cubic InSnSb in F-43m
functional: PBEsol+D3
lowest optical phonon frequency at Γ (imaginary shown as negative): 71.82 cm⁻¹

hexagonal Fe3PbSi2 in P-6m2
functional: HSE06
lowest optical phonon frequency at Γ (imaginary shown as negative): 103.2 cm⁻¹

rhombohedral aluminum monoxycarbide in R-3m, +1.5% biaxial strain in the (10-10) plane
functional: PBEsol
lowest optical phonon frequency at Γ (imaginary shown as negative): 142.8 cm⁻¹
Tr(κ_L)/3 at 300 K: 11.21 W m⁻¹ K⁻¹
κ_L perpendicular to c at 300 K: 11.95 W m⁻¹ K⁻¹
c-axis lattice thermal conductivity at 300 K: 9.718 W m⁻¹ K⁻¹
average lattice thermal conductivity of the isotopically pure crystal at 300 K: 11.21 W m⁻¹ K⁻¹

Si5GeSn4 in I-4m2, at 2 GPa
functional: HSE06
lowest optical phonon frequency at Γ (imaginary shown as negative): 59.76 cm⁻¹

triclinic GaPSSe3 in P1, +1% biaxial strain in the (001) plane
functional: PBEsol
lowest optical phonon frequency at Γ (imaginary shown as negative): 52.81 cm⁻¹
one-third of the trace of the high-frequency dielectric tensor: 7.316
orientationally averaged refractive index in the long-wavelength limit: 2.705

tetragonal tantalum tetratelluride in P4/mcc, +1.6% uniaxial strain along [001]
functional: vdW-DF3-opt1
lowest optical phonon frequency at Γ (imaginary shown as negative): 32.21 cm⁻¹

Nb3Si5As in C2
functional: PET-OMat-S (machine-learned potential)
lowest optical phonon frequency at Γ (imaginary shown as negative): 148.5 cm⁻¹

Zr5TiSn2 in I4/mmm, +4.5% shear strain between [001] and [110]
functional: HSE12s
lowest optical phonon frequency at Γ (imaginary shown as negative): 30.08 cm⁻¹